Compound; Space group; System; Functional; Remark; Result
MnIr7; Fm-3m, #225; -; HSE06; "not the ground state; doubtful"; lowest Γ-point phonon frequency excluding acoustic modes (imaginary reported as negative) 103.0 cm-1
Ru3Si; Fm-3m, #225; -; HSE06; -; lowest Γ-point phonon frequency excluding acoustic modes (imaginary reported as negative) 208.0 cm-1
TaWZr2C4; P2/m, #10; -; PBEsol; -; "lowest Γ-point phonon frequency excluding acoustic modes (imaginary reported as negative) 101.3 cm-1; e-ph coupling constant 0.653; electronic mean free path ℓ at 300 K 4.510 nm"
TaCr2Mn; F-43m, #216; biaxially strained by +2.4% in the (111) plane; AM05; -; lowest Γ-point phonon frequency excluding acoustic modes (imaginary reported as negative) 211.6 cm-1
Ca4PBr5; C2/m, #12; -; HSE06; -; lowest Γ-point phonon frequency excluding acoustic modes (imaginary reported as negative) 44.76 cm-1
AgCuHgGeSe4; I-4, #82; biaxially strained by -1% in the (100) plane; PBEsol; -; lowest Γ-point phonon frequency excluding acoustic modes (imaginary reported as negative) 22.46 cm-1
BaIr2Sn2; I4/mmm; -; HSE06; -; lowest Γ-point phonon frequency excluding acoustic modes (imaginary reported as negative) 83.93 cm-1
TaWNiCu; Pmmm; -; HSE06; -; lowest Γ-point phonon frequency excluding acoustic modes (imaginary reported as negative) 83.19 cm-1